gamma-silicon nitride, neutral V<sub>Si</sub> center (4-fold site), 28-atom cell by GFN1-xTB (tight binding) (remark: doubtful: the cell, or its vacuum, may be too small for this result) → calculated largest energy gap near the Fermi level 2.220 eV, calculated electronic gap between occupied and empty levels 2.215 eV [measured: undoped Si3N4 (γ, spinel, Fd-3m): band gap 5.05 eV (direct)]